{"compound": "hydrogen-terminated silicon (100)-(2×1) with one hydrogen atom at each end of every dimer", "system": "band of the antisymmetric C-H stretch of CH3 bonded to N (one mode per cell) at the reacting site after the step Si-H* + Hf(NEtMe)4 → Si-NEtMe* + HfH(NEtMe)3, in-plane cell area of 1.2 nm²", "method": "rev-vdW-DF2", "remark": "the product may have lower forms", "ν̃_harm [cm^-1]": 3001}
{"compound": "clean (110) surface of tungsten", "system": "MoOCl4 adsorbed on a full inhibitor layer of bis(dimethylamino)dimethylsilane (bound by SiMe2(NMe2)2 → SiC4H12N* + C2H6N*; 1.3 per nm²), less one molecule per cell,, A = 1.48 nm² per cell", "method": "transition-state theory on optB88-vdW//r²SCAN+rVV10", "remark": "not checked against measurements; its electronic state is in doubt; with estimated vibrations", "Arrhenius parameter Ea of molecular desorption at 400 °C [eV]": 5.20, "log10 k_des (k_des in s⁻¹) for desorption of the intact molecule at 250 °C": -32.1, "log10 k_des (k_des in s⁻¹) for desorption of the intact molecule at 400 °C": -20.9, "log10 k_des (k_des in s⁻¹) for desorption of the intact molecule at 550 °C": -13.9}
{"compound": "O-site Cl dopant in low-density a-InGaZnO4 (4.75 g/cc)", "system": "O site, original bond lengths 1.80 Å (Ga), 1.91 Å (Zn), 2.10 Å (Zn), Fermi energy at the CBM, relative to ½Cl2 and ½O2", "method": "DD-PBE0", "remark": "a learned potential made the glass; not checked against measurements; one site in one model", "E_f (q = +1) [eV]": 1.81, "E_f (q = -1) [eV]": 1.41}
{"compound": "hydroxylated monoclinic HfO2(-111), with 2.3 terminal OH and 2.3 bridging OH per nm²", "system": "C atom (in C4H12NSi; bonded to 3 H and Si; one of 2 alike) of the adsorbed product of the step O-H* + SiMe2(NMe2)2 → O-SiMe2(NMe2)* + HNMe2, coverage 0.76 per nm²", "method": "PBEsol ΔSCF on r²SCAN+rVV10 geometries", "remark": "its lab check passed, but had no case like this; the product may have lower forms", "EB(C 1s) (adsorbate-free surface E_vac = 0, calibrated to one experimental line) [eV]": 289.38}
{"compound": "Al on the Hf site of an amorphous HfO2 film stacked between Pt(111) electrodes", "system": "in the a-HfO2 dielectric, 3.1 Å from the terminating plane of the electrode at interface 1, first shell of 6 O, density per area 9.9×10¹³ cm⁻²", "method": "LAK", "remark": "one site in one model; run without spin", "number of electrons the electrode gains from the defect, from Bader analysis": -0.44, "QTAIM atomic charge of Al [e]": 2.60}
{"compound": "clean Si(001)-2×1, with one As atom in the nearest like top site that isn't bonded to the site", "system": "reaction PH3(g) → PH2* + H* (dissociative adsorption) at the two atoms of one dimer (bare Si and bare Si), 2.36 nm² cell", "method": "r²SCAN+rVV10", "remark": "this method missed its lab check on barriers; the adsorbed state is at another site", "activation barrier from the adsorbed state [eV]": 0.76}
{"compound": "rutile (110) TiO2/SnO2 SL", "system": "3/1 cation-layer period, stress-free, P1 symmetry", "method": "r²SCAN+rVV10", "remark": "not checked against measurements; the rutile cell can't hold a distortion that may lower it", "theoretical bandgap [eV]": 2.42}
{"compound": "amorphous SiO2 with 4.1 OH/nm²", "system": "MoCl5 adsorbed on a full inhibitor layer of butyl(dimethylamino)dimethylsilane (bound by SiMe2(nBu)(NMe2) + H* → SiC6H15* + C2H7N; 2.1 per nm²), less one molecule per cell,, A = 1.45 nm² per cell", "method": "transition-state theory on HSE06-D3(BJ)//r²SCAN+rVV10", "remark": "not checked against measurements; one patch of a glass that a learned potential made; the slab has a lower form; with estimated vibrations", "Arrhenius parameter Ea of molecular desorption at 400 °C [eV]": 0.73, "log10 k_des (k_des in s⁻¹) for desorption of the intact molecule at 250 °C": 9.5, "log10 k_des (k_des in s⁻¹) for desorption of the intact molecule at 400 °C": 11.1, "log10 k_des (k_des in s⁻¹) for desorption of the intact molecule at 550 °C": 12.1}
{"compound": "isolated neutral H–Y atom pair", "system": "spin treatment: unrestricted, state: lowest found", "method": "scalar-relativistic PBE0", "remark": "unlike r2SCAN's", "net number of unpaired electrons at 0.125 Å": 2, "net number of unpaired electrons at 0.15 Å": 2, "net number of unpaired electrons at 0.2 Å": 2, "net number of unpaired electrons at 0.25 Å": 2, "net number of unpaired electrons at 0.3 Å": 2, "net number of unpaired electrons at 0.5 Å": 0.00}
{"compound": "amorphous In-Ga-Zn oxide (In:Ga:Zn = 1:3:6)", "system": "Zn atom (neighbours O at 1.94, 1.98, 2.09, 2.18 and 2.27 Å; nearest metal Ga at 2.94 Å; 7.83 Å from the defect) at an O vacancy holding one H (charge 0; as H on metal; the missing O was bonded to 1 Ga and 3 Zn; nearest metals Ga at 1.8 Å, Zn at 1.9 Å, Zn at 2.2 Å, Zn at 2.7 Å and Zn at 3.3 Å)", "method": "r2SCAN", "remark": "a learned potential made the glass; this form is never the stable one in HSE06", "spin-up minus spin-down s-electron count in the atomic PAW sphere [electrons]": 0.002, "on-site p spin magnetisation within the PAW radius [electrons]": 0.001, "d-projected spin population within the atomic PAW sphere [electrons]": 0.001}
{"compound": "isolated neutral Hf–Os atom pair", "system": "lowest-lying state found, classical elastic scattering, repulsive part of the interaction, Hf initially at rest, vs. Os lab kinetic energy", "method": "scalar-relativistic r²SCAN", "remark": "not checked against measurements", "nuclear contribution to the stopping cross section at 207 eV [eV Å²]": 509, "nuclear contribution to the stopping cross section at 620 eV [eV Å²]": 1060, "nuclear contribution to the stopping cross section at 2066 eV [eV Å²]": 2180, "nuclear contribution to the stopping cross section at 6197 eV [eV Å²]": 3910}
{"compound": "reaction Al(CH3CH(CH2)CH3)2(EtCp)* → Al(CH3CH(CH2)CH3)(EtCp)* + CH3CH(CH2)CH3* on Al/Ni-terminated NiAl(110)", "method": "RPBE//rev-vdW-DF2", "transition-state energy relative to the gas-phase reactant [eV]": 1.12}
{"compound": "perovskite PbTiO3", "system": "(001) film at 0% biaxial strain, space group Amm2, pseudocubic axes a ≤ b", "method": "PBEsol", "remark": "not checked against measurements", "length of lattice vector a [Å]": 3.991, "b [Å]": 3.991, "length of lattice vector c [Å]": 3.882, "cell volume divided by the number of formula units [Å³]": 61.83, "average M–X–M angle between connected octahedra [degrees]": 167.5}
{"compound": "the reaction Al(CH3)BrCl* → Al(CH3)Cl* + Br* on Al-terminated γ-TiAl(110)", "method": "r²SCAN+rVV10//rev-vdW-DF2", "remark": "the same calculation in rev-vdW-DF2 missed its lab check; the slab's lower magnetic state isn't used", "activation energy (Ea) relative to the adsorbed reactant state [eV]": 0.15, "transition-state energy relative to the gas-phase reactant [eV]": -1.74}
{"compound": "the reaction Ti(HBr)(NH)* → Ti(NH)* + HBr* on N/Ti-terminated TiN(100)", "method": "harmonic transition-state theory on RPBE//rev-vdW-DF2", "remark": "freeing the products takes more than this barrier; a reactant or product has no intact minimum", "log10 k_fwd (s⁻¹) at 200 °C": 8.8, "log10 k_fwd (s⁻¹) at 300 °C": 9.6, "log10 k_fwd (s⁻¹) at 400 °C": 10.1}
{"compound": "the reaction Ru(EtCp)2* → Ru(cyclo[C(CHCH3)CHCHCHCH])(EtCp)* + H* on Ru(0001) precovered with 10.1 H per nm²", "system": "1.59 nm² cell", "method": "harmonic transition-state theory on r²SCAN+rVV10//rev-vdW-DF2", "remark": "the same calculation in rev-vdW-DF2 missed its lab check on clean surfaces' barriers; the search may have missed a lower arrangement of the layer; any barrier to entering the layer is left out; may be too fast, as any rise to the separated fragments isn't counted", "base-10 logarithm of the reaction probability per incident gas molecule at 300 °C, if not blocked by the layer": 0.0}
{"compound": "amorphous In-Zn-O with In:Zn = 1:5", "system": "Zn atom (bonded to 5 O; 3.90 Å from the defect) at an O vacancy (charge +2; the missing O was bonded to 2 In and 2 Zn; nearest metals In at 1.8 Å, Zn at 2.2 Å, Zn at 2.5 Å, In at 2.9 Å and Zn at 3.2 Å)", "method": "HSE06 on r²SCAN geometries", "remark": "such values missed their lab check; a learned potential made the glass", "QCC C_Q for Zn-67 [MHz]": -17.4}
{"compound": "alpha-TeO2", "space_group": "P41212", "system": "H on O's site", "method": "G0W0 from r²SCAN + r²SCAN relaxation energies", "remark": "the host's gap may be too narrow; the carriers probably lie mostly on the host's atoms; not converged with the cell's size; not checked against measurements", "transition level (-1/+1) above Ev [eV]": 3.13}
{"compound": "Pt4/Ta(110)", "system": "best structure from the search, no reaction with the substrate", "method": "PBEsol", "remark": "the same calculation in r2SCAN+rVV10 missed its lab check", "binding energy per atom relative to isolated adatoms (positive = bound) [eV]": 0.01, "dissociation energy for loss of one atom as an isolated adatom [eV]": 0.10, "energy per atom relative to the bulk metal [eV]": -1.26, "dissociation energy into adsorbed 2-atom and 2-atom clusters [eV]": 0.21}
{"compound": "rock salt Al0.67Sc0.33N with Ca on 2.08% of the cation sites and Hf on 2.08% of the cation sites", "system": "stress-free, one quasi-random Al30Sc16HfCaN48 cell", "method": "r²SCAN+rVV10", "average Bader charge of Al [e]": 2.52, "average Bader charge of Sc [e]": 1.89, "average Bader charge of Ca [e]": 1.36, "average Bader charge of Hf [e]": 2.42, "average Bader charge of N [e]": -2.28}
{"compound": "amorphous mixed oxide of indium, gallium and zinc in the atomic proportions 10:1:1", "system": "O atom (bonded to 3 In and 1 Zn; 3.54 Å from the defect) at interstitial H (charge +1; as a hydroxyl; nearest metals In at 2.5 Å, In at 2.7 Å, Ga at 2.7 Å, In at 2.8 Å and In at 2.9 Å)", "method": "LAK on r²SCAN geometries", "remark": "such values missed their lab check; a learned potential made the glass; includes a lasting rearrangement of the glass", "¹⁷O C_Q [MHz]": -2.17}
{"compound": "surface reaction Rh(CH2CHCH2)2* + H* ⟶ Rh(CH2CHCH2)* + CH3CHCH2* on the Rh(211) slab", "method": "RPBE//rev-vdW-DF2", "remark": "the saddle is only one stage's, and another may be higher; DFT didn't follow the whole path; an earlier saddle may be higher", "activation barrier from reactants adsorbed at infinite separation [eV]": 0.72}
{"compound": "hydrogen-occupied oxygen vacancy (one H) in a-In-Ga-Zn-O, metal atomic ratio In:Ga:Zn = 1:2:1", "system": "site-averaged value", "method": "HSE06 (relaxed in HSE06)", "remark": "a learned potential made the glass; not checked against measurements", "energy change per H on filling the vacancy from H2 gas (negative if energy is released), charge state 0 when empty and +1 when filled, EF = EC [eV]": -0.25, "energy change per H on filling the vacancy from H2 gas (negative if energy is released), charge state +2 when empty and +1 when filled, EF = EC [eV]": -0.75}
{"compound": "F on O's site in amorphous In-Ga oxide (In:Ga = 1:5)", "system": "at an O site originally bonded to Ga at 1.84 Å, Ga at 1.90 Å, Ga at 1.98 Å", "method": "HSE06 (relaxed in HSE06)", "remark": "a learned potential made the glass; not checked against measurements; one site in one model", "transition level (-1/+1) below Ec [eV]": -0.61}